Computed values

* ZrO₂:La (Pca2₁, La on 6.25% of cation sites, 1.56% of O sites vacant for charge balance), dopants filling adjacent (010) cation planes in turn, stress-free, Zr30La2O63 cell: GGA-PBEsol (remark: not checked against measurements) a lattice parameter 5.285 angstrom, lattice parameter b 5.079 angstrom, cell parameter c 5.112 angstrom
* α-Al2O3 (R-3c), Cl on O's site next to interstitial O, charge +1, C1 symmetry, atom: the defect's O, with 1 O and 2 Al as neighbours: r²SCAN (remark: the structure may be metastable in r2SCAN) on-site force constant along the stiffest axis (all other atoms fixed) 44.9 eV/Å², second-largest eigenvalue of the single-atom Hessian (all other atoms frozen) 21.8 eV/Å², smallest eigenvalue of the on-site force-constant matrix with all other atoms held fixed 6.80 eV/Å²
* cluster of 6 Rh atoms on Cu(111), lowest form found, unreacted with the surface: GGA-PBEsol (remark: the same calculation in r2SCAN+rVV10 missed its lab check) energy gain per atom on clustering of isolated adatoms (positive if clustering is favorable) 1.21 eV, energy per metal atom referenced to the bulk phase of the metal 1.28 eV, cluster binding energy per atom with respect to atoms in vacuum (> 0 if bound) 5.40 eV, fragmentation energy into adsorbed clusters of 4 and 2 atoms 2.17 eV, fragmentation energy into adsorbed clusters of 3 and 3 atoms 2.32 eV
* ScAl7N8 (Cm), interstitial Zn, an ordered alloy: r2SCAN with HSE06 band edges (remark: a lower state may be missing) E_ZPL (hole capture, initial charge 0) 3.58 eV, Franck–Condon shift for hole capture at charge 0 0.89 eV, average vibrational quantum for hole capture by a center of charge 0 69 meV, lower-bound Huang-Rhys factor for capture of a hole by the defect with charge 0 13.0, classical activation barrier to radiationless hole capture at a centre of charge 0 2.02 eV, emission bandwidth at room temperature for hole capture by a center of charge 0 0.63 eV
* dissociation of adsorbed CHCHC into adsorbed CCHC and H on Rh(111): harmonic transition-state theory on rev-vdW-DF2 (remark: this method missed its lab check on barriers) log₁₀ of the forward rate constant k_f (s⁻¹) at 200 °C 6.4, log₁₀ of the forward rate constant k_f (s⁻¹) at 300 °C 7.6, log₁₀ of the forward rate constant k_f (s⁻¹) at 400 °C 8.4, log10(k_rev/s⁻¹) at 300 °C, per site at unit coverages 8.6
* AlN (P63mc), ordered alloy with Ca on 1 of 8 Al sites, wurtzite structure, neutral Al7CaN8 cell of symmetry Cm, in shear on (10-10) along [-12-10], other stresses relaxed: r²SCAN (remark: the cell distorts with no load, and only one orientation of that was followed) ε_⊥ (normal to the slip plane) at shear strain γ = 1.4% 0.0 %, ε_⊥ (normal to the slip plane) at shear strain γ = 3.5% 0.1 %, ε_⊥ (normal to the slip plane) at shear strain γ = 7% 0.6 %, ε_⊥ (normal to the slip plane) at shear strain γ = 10.5% 1.2 %, ε_⊥ (normal to the slip plane) at shear strain γ = 14% 1.9 %, ε_⊥ (normal to the slip plane) at shear strain γ = 17.5% 2.6 %
* complex of MoBr₄ with atomic hydrogen that precedes the gas-phase abstraction yielding MoBr₃ and HBr, quartet: PBE0-D3(BJ)//ωB97X-D3(BJ) (remark: not checked against measurements) H_rel (298 K, separated reactants as zero) -36.1 kJ mol⁻¹
* CO-covered Si-terminated HfSi(210) surface (cell axes b < c < a), 1.07 nm² cell: rev-vdW-DF2 (remark: not checked against measurements; a forced packing, past saturation) average binding energy per adsorbate at 15.0 per nm², with negative meaning bound -0.66 eV
* Si(111) surface with each topmost Si atom bonded to one H atom, etch step (*Si)GeH2(OH) + HCl(g) → *SiH + GeH2Cl(OH)(g) (HCl breaking the last Ge-Si back bond), 1.15 nm² cell: r2SCAN+rVV10 (remark: its k-points omit Γ, so the gap may be too wide) bottom of the slab's unoccupied states relative to vacuum at the end of the step, with any evolved gas removed -3.62 eV
* CBr₃ → CBr₂ + Br (gas phase): CCSD(T)//ωB97X-D3(BJ) (remark: not checked against measurements) bond cleavage energy at 0 K 2.22 eV
* adsorbed H atom on TaSi₂(101̄2) with Si termination, 1.0 H atoms/nm², most stable site: BEEF-vdW on rescaled rev-vdW-DF2 geometries (remark: the same calculation in rev-vdW-DF2 missed its lab check on pure metals) E_ads(H) vs. ½ H₂(g) (exothermic if < 0) -0.22 eV
* InGaZnO4 (P2/m), Ta on Ga's site, with its cations ordered, in its lowest form at each charge: DD-r2SCAN (remark: not checked against measurements) ΔV_rel (q = +2, E_F = E_V) 12.2 Å³, ΔV_rel (q = +2, E_F = E_C) 19.6 Å³, linear strain dependence of the formation energy under in-plane biaxial tension on (001), defect charge +2, Fermi level pinned at the valence band edge 91 meV/%, dE_f/dε (uniaxial stress ∥ [100], tensile ε > 0, q = +2, E_F = E_VBM) 12 meV/%
* (100) surface of δ-ZnCl₂, reaction Zn(THF)* + 2 Cl* → Zn vacancy + ZnCl2(THF)(g) at a top Zn atom (originally bonded to 4 Cl), 1.82 nm² cell: rev-vdW-DF2//r2SCAN+rVV10 (remark: not checked against measurements) ΔE_des of the etch product 2.12 eV
* solid Y(C11H20NO2)3 (C11H20NO2 has SMILES COCCN=C(C)C=C([O-])C(C)(C)C), molecular crystal, space group P-1, 2 formula units per primitive cell, hypothetical packing copied from the Er analogue: rev-vdW-DF2 crystal density 1.263 g cm⁻³
* gaseous PbF3⁻, singlet, anion of: lead trifluoride: ωB97X-D3(BJ) harmonic normal-mode frequency no. 1 of 6 counted from the lowest 137 cm⁻¹, harmonic normal-mode frequency no. 2 of 6 counted from the lowest 141 cm⁻¹, harmonic normal-mode frequency no. 3 of 6 counted from the lowest 157 cm⁻¹, harmonic normal-mode frequency no. 4 of 6 counted from the lowest 426 cm⁻¹, harmonic normal-mode frequency no. 5 of 6 counted from the lowest 427 cm⁻¹, harmonic normal-mode frequency no. 6 of 6 counted from the lowest 463 cm⁻¹
* gaseous Ru(Me-amd)2(CO), name: carbonylbis(N,N'-dimethylacetamidinato)ruthenium: ωB97M-V//ωB97X-D3(BJ) ΔE for cation relaxation from the neutral equilibrium structure -0.31 eV
* hydroxylated (1̄11) face of monoclinic-phase ZrO₂ bearing 4.5 bridging OH groups per square nanometer, C atom (in C3H5O2; bonded to 3 H and C) of reacted EtCOOH (split into C3H5O2 (on Zr) and H (on O)), coverage 0.75 per nm²: r2SCAN+rVV10 (remark: other products may be lower) length of the C–H bond 1.09 angstrom, internuclear distance of the carbon-carbon bond 1.52 angstrom, height h above the top non-H atom of the adsorbate-free slab 2.2 angstrom
* amorphous indium gallium oxide (1:2 In:Ga) with one O replaced by N, at an O site originally bonded to Ga at 1.82 Å, In at 2.10 Å, In at 2.21 Å: HSE06 (relaxed in HSE06) (remark: a learned potential made the glass; not checked against measurements, and a related check on crystals missed; one site in one model) (0/+) level's depth below the conduction band minimum 1.57 eV, (−/0) level's depth below the conduction band minimum 0.91 eV, (−/+) level relative to the valence band maximum 1.60 eV, (0/+) level relative to the valence band maximum 1.27 eV, (−/0) level relative to the valence band maximum 1.93 eV
* asymmetric 46.4° grain boundary (12 -11 5)/(16 -3 -5) (Σ29) in bcc W: r²SCAN excess volume divided by interface area, δV 0.30 angstrom, nearest-neighbour W–W spacing (minimum) 2.50 angstrom
* clean (0001) surface of ruthenium, tetrakis(dimethylamido)hafnium adsorbed on a full inhibitor layer of benzenethiol (bound by PhSH → C6H5* + S* + ½ H2; 1.9 per nm²), less one molecule per cell,, 1.57 nm² cell: transition-state theory on rev-vdW-DF2//r2SCAN+rVV10 (remark: not checked against measurements; with estimated vibrations) molecular desorption activation energy from the local Arrhenius slope at 250 °C 1.41 eV, log10 of the rate coefficient for molecular desorption in s⁻¹ at 150 °C 6.7, log10 of the rate coefficient for molecular desorption in s⁻¹ at 250 °C 10.0, log10 of the rate coefficient for molecular desorption in s⁻¹ at 350 °C 12.1
* dissociation of adsorbed H₂O into adsorbed OH and H on F-precovered Mo(110) (10.7 F atoms per nm²), 1.12 nm² cell: harmonic transition-state theory on r2SCAN+rVV10//rev-vdW-DF2 (remark: the same calculation in rev-vdW-DF2 missed its lab check on clean surfaces' barriers; the layer has a lower arrangement that the search missed; the barrier may be too high, as the path starts above the reactants' lowest state; any barrier to entering the layer is left out) log10 of the probability of reaction per impinging gas molecule at 300 °C, provided the layer does not block it -1.0
* hydroxylated (111)-oriented MgO slab with 13.1 bridged OH groups per nm², intact adsorbed AlMe2Cl, coverage 1.09 per nm²: r2SCAN on r2SCAN+rVV10 geometries E_vac(with adsorbate) − E_vac(without adsorbate) 2.21 eV
* Si-site Mg at the (011) twin boundary in the C54 phase of TiSi₂, substituting for Si 1.1 Å from the boundary plane, one solute atom per 1.13 nm², with a the shortest axis and c the longest: r²SCAN (remark: not checked against measurements) energy change on moving the solute from a substitutional site in bulk TiSi₂ to the segregation site 0.03 eV
* isolated neutral Cu–Se atom pair, lowest electronic state found, relative to the separate atoms: scalar-relativistic MP2 (remark: not checked against measurements) interaction energy ΔE_int at 0.25 Å 10068.8 eV, interaction energy ΔE_int at 0.8 Å 291.5 eV, interaction energy ΔE_int at 0.9 Å 166.2 eV, interaction energy ΔE_int at 1 Å 97.88 eV, interaction energy ΔE_int at 1.1 Å 59.20 eV, interaction energy ΔE_int at 1.2 Å 35.81 eV
* gaseous TaCl2(NMe2), name: dichloro(dimethylamido)tantalum: ωB97M-V//ωB97X-D3(BJ) (remark: a ground state's spin is unsure; spin-contaminated) Ta 5d contribution to the hole orbital after ionisation without geometry relaxation 69 %, Ta 6s contribution to the hole orbital after ionisation without geometry relaxation 26 %, rms radius of the orbital vacated by ionization without geometry relaxation 1.6 angstrom
* methylated amorphous SiO2 (a model of SiOCH), with 2.8 Si-CH3 and 1.4 OH per nm², reaction O-H* + MoF6 → O-MoF5* + HF, 1.45 nm² cell: rev-vdW-DF2//r2SCAN+rVV10 (remark: r2SCAN+rVV10 missed its lab check on barriers; one patch of a glass that a learned potential made; the slab may have a lower form) energy barrier with respect to the adsorbed state 0.90 eV, E_TS − E(separated reactants) 0.50 eV
* o-Hf₀.₅Zr₀.₅O₂ layer with TiN(111) contacts on both sides and a surplus of 5.6 O atoms per nm², mean line of the regular Hf atoms 3 to 5.5 Å from the metal in the orthorhombic Hf0.5Zr0.5O2 in a stack: PBEsol on r2SCAN geometries (remark: one small model of the interface; the oxide has a head-to-head domain wall; the frozen core made Hf's shifts 21% too large in test molecules) standard deviation of the initial-state Hf 4f core-level shift across atoms 0.11 eV
* gallium phosphide (F4̄3m, no. 216), shifted (110) APB, after sliding sideways from the ideal structure, repeated every 29 Å: r²SCAN (remark: not checked against measurements) computed band-gap shrinkage 0.336 eV, valence-band offset relative to the perfect crystal (positive when the edge is higher) 0.169 eV, CBM shift relative to the perfect crystal -0.167 eV
* 4H-SiC(0001) surface with one OH group bonded to each topmost Si, butanethiol adsorbed, 0.98 nm² cell: transition-state theory on r2SCAN+rVV10 (remark: not checked against measurements; on the hexagonally stacked one of this polytype's two terraces) log10 of the rate coefficient for molecular desorption in s⁻¹ at 150 °C 12.1
* one Sb adatom on free-standing monolayer 1H-MoS₂ with three vacant S columns around one ring: rev-vdW-DF2 on r2SCAN+rVV10 geometries (remark: the same calculation in r2SCAN+rVV10 missed its lab check) E_b at the lowest-energy site, relative to the free atom (positive = bound) 4.62 eV, energy at the top of the pass-through barrier, relative to the atom far from the sheet -2.85 eV, most favourable site energy, adatom on the perfect sheet taken as zero -4.13 eV, energy of the penetration transition state referenced to the adatom on the pristine sheet -2.36 eV
* amorphous GaZnO_x (Ga/Zn = 5/1), Ga atom (bonded to 4 O; 3.76 Å from the defect) at an O vacancy holding one H (charge -1; as H on metal; the missing O was bonded to 3 Ga; nearest metals Ga at 1.6 Å, Ga at 1.8 Å, Ga at 2.1 Å, Ga at 3.4 Å and Ga at 3.4 Å): LAK on r2SCAN geometries (remark: such values missed their lab check; a learned potential made the glass; metals trap two of the electrons, and in HSE06 such forms are almost never as stable as charge +1) gallium-71 quadrupolar coupling C_Q 21.4 MHz
* gas-phase reaction GaMe2(SH) → GaMe2 + SH: a collision-limit estimate on CCSD(T)//PBE0-D3(BJ) (remark: not checked against measurements) log10 k_∞ (s⁻¹), upper bound, 200 °C -23.9, log10 k_∞ (s⁻¹), upper bound, 300 °C -16.7, log10 k_∞ (s⁻¹), upper bound, 400 °C -11.7